Simulation summary

r2SCAN run on rhombohedral La₃Ni₇Ru₂ (R3̄m) finished: CIE 1976 lightness = 82, CIELAB a* = 0.00, CIELAB b* = 1, CIELAB chroma = 1
r2SCAN run on tetragonal CaRh₂Cu₄ (I4/mmm) finished: CIE 1976 lightness = 79, CIELAB a* = 2, CIELAB b* = 2, CIELAB chroma = 3
r2SCAN run on orthorhombic Ta₃B₄ (Immm) finished: CIE 1976 lightness = 77, CIELAB a* = 3, CIELAB b* = 3, CIELAB chroma = 5
r2SCAN+rVV10 run on monoclinic Pt₂RhSe₆ (C2/m) finished: CIE 1976 lightness = 76, CIELAB a* = 0.00, CIELAB b* = -4, CIELAB chroma = 4
r2SCAN run on SrIrPtGe2 (P4/nmm) finished: CIE 1976 lightness = 80, CIELAB a* = -6, CIELAB b* = 12, CIELAB chroma = 14
r2SCAN run on tetragonal Sc₅Pd₄Cu (P4/mmm) finished: CIE 1976 lightness = 70, CIELAB a* = 8, CIELAB b* = 23, CIELAB chroma = 25
r2SCAN run on MgPt3B (R-3m) finished: CIE 1976 lightness = 79, CIELAB a* = 1, CIELAB b* = -1, CIELAB chroma = 1
r2SCAN run on orthorhombic Sr₃Ag₈ (Immm) finished: CIE 1976 lightness = 85, CIELAB a* = 0.00, CIELAB b* = 1, CIELAB chroma = 1